DFT results

Sc2Ir5Si3 in Cmc2_1, #36, Mössbauer signal from 193Ir nuclei | r²SCAN | mean isomer shift against Ir metal -0.08 mm/s